PBE gives orthorhombic Ga₂InAs₃(010) surface (space group Cmc2₁) (film 7.1 angstroms in thickness) (remark: doubtful: it includes the strain energy of another functional's geometry) a surface formation energy of 0.4 J/m².

PBE gives the (11-20) surface of Hg2SeTe (space group P3m1) (11.2 Å film) (remark: doubtful: it includes the strain energy of another functional's geometry) a surface formation energy of 0.1 J/m².

PBEsol gives MoSi2-type PdTi₂(100) surface (space group I4/mmm) (film 6.2 angstroms in thickness) a surface formation energy of 2.3 J/m².

MACE-MPA-0 (machine-learned potential) predicts that the (10-10) surface of Li3Al2GaO6 (space group P31m) (9.3 Å film) has a surface formation energy of 1.0 J/m².

PBEsol+D3(BJ) gives the (11-20) surface of Cd2Zn3S5 (space group R3m) (5.9 Å film) a surface formation energy of 0.8 J/m².

PBEsol gives TiN(110) surface (film 5.9 angstroms in thickness) a surface formation energy of 3.1 J/m².

PBEsol gives the (100) surface of LaCu2Si2 (space group I4/mmm) (6.2 Å film) a surface formation energy of 1.7 J/m².

PBEsol gives the (101) surface of Ta2Si (space group I4/mcm) (3.9 Å film) (remark: doubtful: it includes the strain energy of another functional's geometry) a surface formation energy of 2.8 J/m².